According to PBEsol, orthorhombic LaYO3 has a calculated minimum direct band gap of 4.712 eV. According to LDA, hexagonal Ni6As2P (space group P-6, No. 174) ((0001) plane strained biaxially by +0.75%) (remark: doubtful: the k-mesh, or the interpolation on it, may be too coarse) has an electronic density of states near the Fermi level (within about 0.2 eV) of 0.664 states/eV per atom. According to r²SCAN, orthorhombic Pt3ZnO6 (space group Cmmm, No. 65) (remark: doubtful) has a harmonic mean of the directional hole effective masses of 0.831 mₑ. According to PBEsol, tetragonal NaLaHf2O6 (space group P4/mmm, No. 123) (remark: doubtful) has a harmonic mean of the directional hole effective masses of 1.614 mₑ. At the PET-OMat-S (machine-learned potential) level, cubic Ca6N2SbAs (space group Fm-3m, No. 225) ((110) plane strained biaxially by -2.4%) shows a volume of 22 Å³/atom. According to HSEsol, trigonal Ge2SbAlS5 (space group P3m1, No. 156) (under 1 GPa pressure) has a calculated band gap E_g of 0.5 eV. At the MACE-MPA-0 (machine-learned potential) level, LaBiFe2O6 (space group R32) shows a lowest Γ-point phonon frequency excluding acoustic modes (imaginary reported as negative) of -110.6 cm^-1. According to MACE-MPA-0 (machine-learned potential), Ti2ZrSi2 (space group I4/mmm) has a lowest Γ-point phonon frequency excluding acoustic modes (imaginary reported as negative) of 122.4 cm^-1. According to vdW-DF-C09, monoclinic Co2InSb (space group C2/m, No. 12) ((100) plane strained biaxially by -3%) has an electronic density of states near the Fermi level (within about 0.2 eV) of 0.885 states/eV per atom. According to GW (G0W0@PBE), cubic LaAlO3 (uniaxial strain ∥ [111]: -3%) has a calculated band gap E_g of 4.6 eV. Experimentally, unstrained LaAlO3 (amorphous) has a band gap of 5.6 eV. According to PBEsol, hexagonal Zr3Cu4Ge2 (space group P-62m, No. 189) has an a-axis length of 6.367 angstrom, a cell length c of 3.977 angstrom, a D_calc of 8.006 g/cm3, an avg. NN distance r_NN of 2.523 angstrom, a smallest first-neighbour distance of germanium of 2.477 angstrom and a distance from Ge to its farthest first-shell neighbor of 2.769 angstrom. According to PBE, filled skutterudite CeRu4P12 has a volume of 16 Å³/atom. At the LDA level, orthorhombic TiSiO4 (space group Cmmm, No. 65) shows a harmonic mean of the directional hole effective masses of 1.727 mₑ, a polycrystalline shear modulus in the Voigt-Reuss-Hill approximation of 154.7 GPa, an E_VRH of 390.9 GPa, a Poisson's ratio ν_H in the Hill approximation of 0.264 and a longitudinal sound speed in the polycrystalline material of 10.54 km s⁻¹. According to r2SCAN+D3(BJ), trigonal Bi2Se (space group P-3m1, No. 164) ((0001) plane strained biaxially by +0.5%) has a (0001) out-of-plane strain of -0.508 %. At the PBE+U level, Na4Li2FeO4 (space group P42/nmc) shows a maximum atom-resolved spin moment of 3.710 Bohr magnetons. At the PBEsol level, a 2D sheet of SnO (in-plane strain: +0.8%, biaxial) shows an avg. NN distance r_NN of 2.129 angstrom, a vertical height h between the lowest and highest atoms of 2.664 angstrom, a smallest first-neighbour distance of tin of 2.129 angstrom and a distance from Sn to its farthest first-shell neighbor of 2.166 angstrom. At the PBE level, hexagonal MnFe3 (space group P-6m2, No. 187) shows a volume of 10 Å³/atom. According to PBEsol, rhombohedral ordered Sc0.5In0.5N (space group R-3m, No. 166) ((0001)-plane biaxial strain: +1.5%, cell clamped out of plane) has an avg. NN distance r_NN of 2.287 angstrom, a smallest first-neighbour distance of scandium of 2.268 angstrom and a distance from Sc to its farthest first-shell neighbor of 2.268 angstrom. At the PBEsol level, monoclinic SnGe4Si (space group C2, No. 5) shows an a-axis length of 8.490 angstrom, a unit-cell parameter b of 8.506 angstrom, a cell length c of 7.133 angstrom, a D_calc of 5.639 g/cm3, an avg. NN distance r_NN of 2.478 angstrom and a conventional unit cell angle β of 90.24 deg. At the LDA level, tetragonal MoCoCuAl6 (space group I4mm, No. 107) shows a volume of 16 Å³/atom. At the PBE+D3(BJ) level, tetragonal HgZnSSe (space group P4/mmm, No. 123) shows a calculated band gap E_g of 0.0 eV. At the PET-OMAD-S (machine-learned potential) level, monoclinic Sc3GaAlN5 (space group Cm, No. 8) shows an incompressibility of 213 GPa. According to r²SCAN, orthorhombic NbIr (space group Pmma, No. 51) has an electronic density of states near the Fermi level (within about 0.2 eV) of 0.908 states/eV per atom. At the GFN1-xTB (tight binding) level, rock salt GeC ((001) plane strained biaxially by +3%) (remark: without LO-TO splitting) shows a highest phonon wavenumber at q = 0 (without LO–TO splitting) of 42 cm^-1.